Computed values

Q: What does r2SCAN on HSE06 geometries give for interstitial carbon neighboring a substitutional gold impurity in Si (charge -2, spin 1/2, about Cs symmetry, nucleus: Au with 5 Si at 2.42 to 2.52 Å, part of the defect, 3.48 Å from the atom with the most spin) (remark: transition-metal guests' couplings missed their lab check; another electronic state than HSE06's)?
A: The isotropic HFCC of gold-197 is -15.3 MHz and the dipolar part T of the ¹⁹⁷Au hyperfine coupling (A∥ = a_iso + 2T) is 10.2 MHz.